DFT (r2SCAN) run on HfZr2Pd [#123], V_Hf^{0} defect, 32-atom host supercell, chemical potentials taken from the elemental phases finished: formation energy = 2.92 eV
DFT-PBEsol run on CeCo3B2 [#191], V_Ce^{0} defect, 36-atom host supercell, chemical potentials taken from the elemental phases finished: formation energy = 3.53 eV
DFT-PBEsol run on Ba2Ag4BiAs3 [P-4m2], neutral Ag vacancy (site 1 of 3), 30-atom cell, from the pure elements finished: formation energy = 0.76 eV
hybrid DFT (HSE06) run on In5Al3As4Sb4 [#160], Al_In^{0} defect (site 3 of 5), 64-atom host supercell, chemical potentials taken from the elemental phases (remark: doubtful: it includes the strain energy of another functional's geometry) finished: formation energy = -0.22 eV
hybrid DFT (HSE06) run on Ba2Sn2Sb3 [#2], Sn_Sb^{0} defect (site 2 of 3), 28-atom host supercell, chemical potentials taken from the elemental phases (remark: doubtful: it includes the strain energy of another functional's geometry) finished: formation energy = 0.26 eV
PET-MAD-S 1.6 (machine-learned potential) run on CsPd2F5 [C2/m], neutral F interstitial, 32-atom cell, from the pure elements finished: formation energy = -1.51 eV
DFT (r2SCAN) run on Sr4Nb3O10 [#139], V_Nb^{0} defect (site 1 of 2), 34-atom host supercell, chemical potentials taken from the elemental phases finished: formation energy = 2.35 eV
DFT (r2SCAN) run on B6N5P [Pmm2], neutral B vacancy (site 2 of 4), 48-atom cell, from the pure elements finished: formation energy = 5.13 eV